Calculated properties

compound & symmetry & system & theory & ΔE$_{f}$ of the defect at midgap under optimal growth conditions for its formation [eV] \\
\hline
CuZn$_{2}$AlTe$_{4}$ & #121 & Li replacing Al & the study of a defect (r2SCAN, against HSE06's band edges) & 0.18 \\